Calculated properties

Formula	Symmetry	Method	Result	measured
NbO(PO4)	Imm2, no. 44	r²SCAN	density 4.03 g/cm³; energy above competing phases 21 meV/atom; cohesive energy 6.10 eV/atom	-
NaN3	R-3m, no. 166	r2SCAN+rVV10	density 1.93 g/cm³; cohesive energy 4.05 eV/atom	density 1.846 g/cm³ (F5_1, trigonal)
WTeSe	Pnma, no. 62	r²SCAN	density 8.68 g/cm³; energy above competing phases 33 meV/atom; cohesive energy 4.59 eV/atom	-
BaHCl	P4/nmm	rev-vdW-DF2	density 4.22 g/cm³; energy above competing phases -43 meV/atom	density 4.08 g/cm³ (PbClF type, 298 K)
FeB-type HfB	-	r2SCAN+rVV10	density 12.25 g/cm³; energy above competing phases 11 meV/atom; cohesive energy 7.30 eV/atom; states at Fermi level 0.37 per eV per atom	density 12.19 g/cm³ (orthorhombic, theoretical density)
Na8Ga26N25	P3m1, no. 156	r²SCAN	density 4.78 g/cm³; energy above competing phases 37 meV/atom; cohesive energy 3.95 eV/atom; states at Fermi level 0.07 per eV per atom	-
Li2MgSnSe4	Pmn21, no. 31	r2SCAN+rVV10	density 3.87 g/cm³; energy above competing phases -9 meV/atom; cohesive energy 3.50 eV/atom	Li2MgSnSe4 (orthorhombic): density 3.867 g/cm³ (calculated from X-ray cell)
RaUV2N6	P4/mmm	r²SCAN	density 7.70 g/cm³; cohesive energy 5.71 eV/atom	-
LiMgPdAl	F-43m, no. 216	r²SCAN	density 4.49 g/cm³; energy above competing phases -9 meV/atom; states at Fermi level 0.31 per eV per atom	-
CaRhH3	Pm-3m	r²SCAN	density 5.05 g/cm³; energy above competing phases -14 meV/atom; cohesive energy 3.56 eV/atom; states at Fermi level 0.17 per eV per atom	-
PtIr2(NH3)10Cl10	C2/m, no. 12	r2SCAN+D4	density 3.19 g/cm³; energy above competing phases 21 meV/atom	-
LaIrSi2P	I4mm, no. 107	r2SCAN+rVV10	density 7.82 g/cm³; cohesive energy 5.97 eV/atom; states at Fermi level 0.283 per eV per atom	-
TiMo	Pm-3m, no. 221	r²SCAN	density 7.62 g/cm³; energy above competing phases 115 meV/atom; cohesive energy 5.16 eV/atom; states at Fermi level 1.81 per eV per atom	-
Y3C2	P-3m1	r2SCAN+rVV10	density 4.60 g/cm³; energy above competing phases 13 meV/atom; cohesive energy 6.12 eV/atom; states at Fermi level 0.35 per eV per atom	-
KHoS2	P63/mmc, no. 194	r2SCAN+rVV10	density 4.43 g/cm³	-
Cs2KNaTe2	Cmcm	r²SCAN	density 3.41 g/cm³; energy above competing phases 73 meV/atom; cohesive energy 2.49 eV/atom	-
Ba3Ni4P4H2	P4mm	r²SCAN	density 5.38 g/cm³; energy above competing phases 31 meV/atom; cohesive energy 4.11 eV/atom; states at Fermi level 0.54 per eV per atom	-
vacancy-ordered double perovskite Cs2SnBr6	-	r2SCAN+rVV10	density 4.58 g/cm³; energy above competing phases -88 meV/atom; cohesive energy 3.01 eV/atom	-
PbBi2Se4	R-3m, no. 166	r2SCAN+rVV10	density 7.70 g/cm³; energy above competing phases 1 meV/atom; cohesive energy 3.22 eV/atom	-
SrHg2Sb	Cmcm	r²SCAN	density 8.96 g/cm³; cohesive energy 1.86 eV/atom; states at Fermi level 0.29 per eV per atom	-
LaCdO2I	Cmc21, no. 36	vdW-DF3-opt2	density 5.61 g/cm³	-
YCl3	C2/m, no. 12	r2SCAN+rVV10	density 2.71 g/cm³; energy above competing phases 20 meV/atom; cohesive energy 4.75 eV/atom	density 2.67 g/cm³, cohesive energy 4.64 eV per atom (heats of formation)
Tl2HfCl6	R-3, no. 148	r2SCAN+rVV10	density 5.47 g/cm³; energy above competing phases -92 meV/atom; cohesive energy 3.98 eV/atom	Tl2HfCl6 (Fm-3m): density 5.25 g/cm³
BiAuO3	P-1, no. 2	r2SCAN+D4	density 9.98 g/cm³	-